Computed values

formula; symmetry; case; method; result
hexagonal Fe6Ge2Si; P-62m; (10-10)-oriented surface, slab: large; RPBE; "RPBE adsorption energy of C 2.06 eV; RPBE adsorption energy of O -0.49 eV; RPBE adsorption energy difference E_ads(C) − E_ads(O) 2.56 eV"
triclinic TlSbSeS; P-1; -; r2SCAN+rVV10; enthalpy of formation -0.4 eV/atom
cubic RhAsS; P213; -; r²SCAN; net magnetization 0.0 μB per atom
monoclinic Hf2Zr3N4; C2/m; -; r²SCAN; enthalpy of formation -1.8 eV/atom
C54 TiGe2; Fddd; -; r²SCAN; average energy of a set of vacancies 1.66 eV
Bi24OsAs7S48; P1; -; r2SCAN+rVV10; "maximum local magnetic moment 0.81 μ_B; spontaneous magnetization 0.02 T"
Sr3As4; Fdd2; -; r2SCAN+rVV10; "calculated density 4.72 g/cm³; ΔE vs. competing phases -11 meV atom⁻¹; E_coh 3.75 eV/atom"
monoclinic ThTa2O7; C2/m; -; a fit to the RPA's screening (on r2SCAN's bands); screening wave vector 1.42 Å⁻¹
cubic Co3Be5; Im-3m; (110)-oriented surface, no spin; r²SCAN; γ_surf 2.8 J/m²
InSn2Bi; I-42d; -; r2SCAN+rVV10; "calculated density 6.32 g/cm³; ΔE vs. competing phases 101 meV atom⁻¹; E_coh 2.95 eV/atom; D(E_F) 0.11 per eV per atom"
tetragonal Cu4TiTe4; I-42m; -; r²SCAN; "rigidity modulus 28 GPa; Young's modulus of elasticity 73 GPa"
tetragonal Hf5C4O; I4/m; -; r²SCAN; enthalpy of formation -1.5 eV/atom